formula, space group, case, theory, work function [eV]
Nb7La8O22, No. 37, "(010)-oriented surface, half a layer of NbO2 termination above La2O2", r²SCAN, 2.29
Ba4Si23, No. 223, "(211)-oriented surface, Si termination above Ba2Si3", r²SCAN, 3.16
NbSe5, No. 63, "(041)-oriented surface, Se termination above Se, Se, Nb, Se, 2 Se, Se and 2 Se", r2SCAN+rVV10, 4.50
In3Y7N2, No. 65, "(110)-oriented surface, half a layer of Y termination above YN, Y and In", r²SCAN, 2.79
In3Ir, No. 62, "(100)-oriented surface, In termination above Ir", r²SCAN, 4.13
Bi3La5, No. 193, "(10-11)-oriented surface, 2 La termination above Bi", r2SCAN+rVV10, 2.80
Al2InPd3Y3, No. 38, "(010)-oriented surface, Al termination above Pd", r²SCAN, 4.01
Y6P5Se, No. 12, "(10-1)-oriented surface, Y6P5Se termination above Y6P5Se", r²SCAN, 3.36